Calculated properties

Y2Si3Al3 [Pmmm] by HSE12s → computed VBM–CBM gap 0.00 eV
Ag5Sn [P-62m], under biaxial strain of -2% in the (0001) plane by r2SCAN+D3(BJ) → computed VBM–CBM gap 0.00 eV
HfZr2Se3Te3 [Cm] by hybrid DFT (HSE06) → computed VBM–CBM gap 0.00 eV
Zn2Mg2SeTe3 [R3m], +1% axial strain in the [11-20] direction by hybrid DFT (HSE06) → computed VBM–CBM gap 2.36 eV